First-principles data

With r2SCAN, we obtain for Al2GeMgO6 (space group P21/c) a density of 4.08 g/cm³, an energy above competing phases of 33 meV/atom and a cohesive energy of 5.78 eV/atom.
Calculations on MgCoCuZn2As3 (space group R-3m) with r²SCAN+rVV10 yield a density of 6.17 g/cm³, a cohesive energy of 3.18 eV/atom and a states at Fermi level of 0.182 per eV per atom.